Simulation summary

Within r²SCAN+rVV10, rs-MgO (16-f.u. supercell, 1 Mg replaced with Be) ((001) film, -1% biaxial epitaxial strain, Cm phase, a<sub>pc</sub> ≤ b<sub>pc</sub>) (remark: not checked against measurements; includes local shifts around the defects) is found to have a mean Mg polar displacement along the a axis of 0.015 Å, a b component of the average Mg polar displacement of 0.015 Å, a mean Mg polar displacement along the c axis of 0.019 Å and a point-charge polarization with formal ionic charges of 10.7 μC cm⁻².